When Fe2Ni3 (C2/m) is calculated with r²SCAN, the shear modulus of elasticity is 74.2 GPa, the E-modulus is 198 GPa, the Poisson's coefficient ν is 0.33, the crystal density is 8.62 g/cm³, the incompressibility K is 199 GPa and the universal anisotropy factor AU is 2.0.
As measured, TiCr2AlC2 (P63/mmc) has a shear modulus of 133 GPa (ceramic), a Young's modulus of 315 GPa (ceramic) and a density of 5.04 g/cm³ (ceramic). We ran r²SCAN on TiCr2AlC2 (P63/mmc) and found that its shear modulus of elasticity is 136 GPa, its E-modulus is 320 GPa, its Poisson's coefficient ν is 0.18, its crystal density is 5.04 g/cm³, its incompressibility K is 167 GPa and its universal anisotropy factor AU is 0.01.